{"formula": "AlClF2 adsorbed on Al-terminated Al3Ti(110)", "xc": "optB88-vdW//rev-vdW-DF2", "remark": "the same calculation in rev-vdW-DF2 missed its lab check", "surface binding energy of the adsorbate, E_b (negative if bound) [eV]": -2.21, "ΔE_form (ref. Al(s), HCl(g), HF(g), H2(g)) [eV]": -6.02}
{"formula": "gas-phase ion-pair formation e⁻ + BMe2(NEtMe) → BMe2⁻ + NEtMe⁺ (rearranged) + e⁻", "xc": "PBE0-D3(BJ)//ωB97X-D3(BJ)", "remark": "not checked against measurements", "thermochemical threshold at 0 K [eV]": 10.44}
{"formula": "gas-phase reaction Sb(NEt2)3 + NH3 → Sb(NH2)(NEt2)2 + HNEt2", "xc": "ωB97M(2)//PBE0-D3(BJ)", "remark": "not checked against measurements", "molar enthalpy of reaction, Δ_rH_m, at 298 K [kJ mol⁻¹]": 2.8}
{"formula": "α-cristobalite SiO2(101) surface with 4.9 single silanol groups per nm²", "case": "C atom (in C3H9Si; bonded to 3 H and Si; one of 3 alike) of the adsorbed product of the step O-H* + SiMe3Cl → O-SiMe3* + HCl, at a coverage of 0.61/nm²", "xc": "r2SCAN ΔSCF on r2SCAN+rVV10 geometries", "remark": "not checked against measurements; the product may have lower forms", "shift of the carbon 1s binding energy from that of carbon bonded to 3 H and one Si in trimethylsilyl chloride vapour [eV]": -0.56, "initial-state part of the C 1s shift (relative to C bonded to 3 H and Si in gaseous SiMe3Cl) [eV]": 0.04, "final-state (screening) part of the C 1s shift (relative to C bonded to 3 H and Si in gaseous SiMe3Cl) [eV]": -0.60}